Calculated properties

crystal	symmetry	case	measured	theory	remark	result
Ni9Cu3Ga4	Pm-3m	-	-	DFT (r2SCAN)	-	enthalpy of formation -0.24 eV per atom
KCdP7	R3, No. 146	-	-	DFT (r2SCAN)	-	cell volume per atom 27.2 Å³/atom
AgBrCl2	P42/m	no spin	-	DFT (PBE)	-	cell volume per atom 50.3 Å³/atom
Cs2LiSbF6	P4/nmm, No. 129	-	-	r2SCAN+rVV10	-	enthalpy of formation -2.88 eV per atom
Tl(PF6)Ar2	P4/mbm, No. 127	-	-	hybrid DFT (HSE06)	-	calculated min. direct gap 7.30 eV
orpiment (As2S3)	-	-	As2S3 (phase not stated): smallest direct gap = 2.9 eV (single crystal, 10 K, strong direct-transition edge, optical absorption)	hybrid DFT (HSE06)	-	calculated min. direct gap 3.00 eV
gamma-TiCu	-	-	TiCu (amorphous): Young's modulus = 98.6 GPa (metallic glass)	DFT (PBE)	-	shear modulus 62 GPa; E 161 GPa
Co4H	P63/mmc, No. 194	-	-	DFT (r2SCAN)	-	cell volume per atom 8.9 Å³/atom
NdRu2Ga2B	P4/mmm, No. 123	-	-	DFT (PBE)	4f moments left out	magnetization M 0.00 μB/atom
D022 NbAl3	I4/mmm	compare: elements	-	BEEF-vdW	-	BEEF-vdW formation energy -0.436 eV per atom; BEEF-vdW ensemble spread in E_form 0.026 eV per atom
Bi2CuBr3	C2/m, No. 12	-	-	vdW-DF-cx	-	crystallographic density D_x 6.58 g cm⁻³; formation energy with respect to competing phases 136 meV per atom
CeIr4PtSi2	Immm, No. 71	-	-	DFT (r2SCAN)	-	largest atom-resolved magnetic moment 0.34 Bohr magnetons; saturation magnetization 0.02 T; unsigned degree of spin polarisation at E_F 0.0 %; energetic preference for ferromagnetism over the lowest-lying alternative ordering 1 meV per magnetic atom
La3Cr2Ta2O12	P1, No. 1	-	-	DFT (PBE)	-	crystallographic density D_x 7.27 g cm⁻³; formation energy with respect to competing phases 88 meV per atom; crystal binding energy relative to isolated atoms 6.79 eV per atom; electronic density of states at the Fermi level N(E_F) 0.17 per eV per atom
NaNi2BeAs	P4/nmm, No. 129	-	-	the learned potential PET-OMATPES, at its own relaxed structure and not DFT's	-	equilibrium volume predicted by a machine-learned interatomic potential 13.73 Å³/atom; ML-potential formation energy at its own relaxed geometry -0.406 eV per atom; energy above the convex hull after relaxation with a machine-learned potential alone 45 meV per atom
OsN2Br2	Immm, No. 71	-	-	rev-vdW-DF2	-	enthalpy of formation -0.11 eV per atom
Pb2ZrTiO6	R3, No. 146	-	-	r2SCAN+rVV10	-	cell volume per atom 13.3 Å³/atom
Li3Tc3Ir4Pd2	P-6m2, No. 187	-	-	DFT (r2SCAN)	-	calculated energy band gap 0.00 eV
Bi2Th3O8I2	I4mm, No. 107	-	-	r2SCAN+rVV10	-	enthalpy of formation -2.88 eV per atom
RbSr2Cl5	I4/mcm, No. 140	-	-	r2SCAN+rVV10	-	cell volume per atom 27.8 Å³/atom
MnPdGe	P4/nmm, No. 129	-	-	DFT (r2SCAN)	-	crystallographic density D_x 8.25 g cm⁻³; formation energy with respect to competing phases 86 meV per atom; crystal binding energy relative to isolated atoms 4.05 eV per atom; electronic density of states at the Fermi level N(E_F) 0.62 per eV per atom
AgV3S6	P-1, No. 2	-	-	DFT (r2SCAN)	-	enthalpy of formation -0.94 eV per atom
Rb2UCl4F2	C2/m	-	-	r2SCAN+U	-	enthalpy of formation -2.69 eV per atom
GdOs2	P63/mmc, No. 194	-	-	DFT (r2SCAN)	-	crystallographic density D_x 16.45 g cm⁻³; formation energy with respect to competing phases -174 meV per atom; crystal binding energy relative to isolated atoms 7.00 eV per atom; electronic density of states at the Fermi level N(E_F) 0.88 per eV per atom
Ag3NiSbO5	C2/m, No. 12	-	-	DFT (r2SCAN)	-	cell volume per atom 13.5 Å³/atom